First-principles data

trigonal Pr2O2(CN2) (P-3m1, no. 164) by r²SCAN (remark: 4f levels left out) → energy above hull (E_hull) 0.0 meV per atom, crystal density 5.19 g cm⁻³
trigonal GdCrTeO6 (P-31c, no. 163) by r²SCAN+U → Gd-projected mean phonon frequency 121 cm^-1, Cr-projected mean phonon frequency 330 cm^-1, Te-projected mean phonon frequency 261 cm^-1, O-projected mean phonon frequency 466 cm^-1
rhombohedral Ag3AsO4 (R3c, no. 161) by r²SCAN → stiffness matrix element C11 90.1 GPa, stiffness matrix element C12 66.3 GPa, stiffness matrix element C13 74.9 GPa, stiffness matrix element C33 92.9 GPa, stiffness matrix element C44 17.1 GPa, stiffness matrix element C14 3.3 GPa
monoclinic GaIrS3 (P21/m, no. 11) by r²SCAN+rVV10 → phonon free energy F_ph(50 K) 45 meV per atom, phonon free energy F_ph(100 K) 42 meV per atom, phonon free energy F_ph(200 K) 29 meV per atom, phonon free energy F_ph(298 K) 7 meV per atom, phonon free energy F_ph(600 K) -103 meV per atom, phonon free energy F_ph(1000 K) -307 meV per atom
orthorhombic SbO2 (Pnna, no. 52) by r²SCAN (remark: has imaginary modes) → high-frequency dielectric constant ε_∞ 4.77, refractive index 2.19, Δn 0.126, optical reflectivity at photon energies below E_g 0.138, electronic dipole polarizability 5.26 Å³ per formula unit, highest polar longitudinal optical phonon frequency 811 cm^-1 [experimental value: SbO2 (phase not stated): refractive index 2 (at 589 nm, 298 K)]
orthorhombic SrFe3(PO4)3 (Imma, no. 74) by r²SCAN+U → calculated minimum direct band gap 0.90 eV
tetragonal ReAlGe (I4mm, no. 107), 600 K by r²SCAN → κ_lat (a axis) 10 W m-1 K-1, b-axis lattice thermal conductivity 10 W m-1 K-1, lattice thermal conductivity along the c axis 8.5 W m-1 K-1
pyrochlore Bi2Pt2O7, holes by HSE06 with spin–orbit coupling → 900 K Seebeck coefficient when doped to 1e+18 carriers per cubic centimeter 679 μV/K, 900 K Seebeck coefficient when doped to 1e+19 carriers per cubic centimeter 481 μV/K, 900 K Seebeck coefficient when doped to 1e+20 carriers per cubic centimeter 287 μV/K, 900 K Seebeck coefficient when doped to 1e+21 carriers per cubic centimeter 123 μV/K